{"compound": "Ni5Cu", "space_group": "P4/mmm", "method": "HSE06", "magnetic moment [μB/atom]": 0.63}
{"compound": "ClHNiO (010) surface", "space_group": "R3m, No. 160", "system": "thickness t = 4.9 Å", "method": "PBEsol", "ionization potential [eV]": 5.84}
{"compound": "GaNbO4", "space_group": "C2/m, No. 12", "method": "optB86b-vdW", "computed widest gap near the Fermi level [eV]": 3.697, "computed gap between filled and empty levels [eV]": 3.697}
{"compound": "Cs2F6NaW", "space_group": "Fm-3m, No. 225", "system": "neutral V_F defect, 30-atom host supercell", "method": "HSE06", "remark": "doubtful: the average over energy may be far from the value at the Fermi level itself, and can even change the other way", "density of states within about 0.4 eV of the Fermi level [states/eV per atom]": 0.304}